Computed values

crystal; symmetry; system; theory; remark; result
CaCoSi; P4/nmm; (100) surface, 13.5 Å film; LDA; doubtful: it includes the strain energy of another functional's geometry; specific surface energy 1.49 J/m^2
wolframite InTaO4; -; (001) surface plane, d_slab = 7.8 Å; TPSS; -; electron affinity (EA) 3.70 eV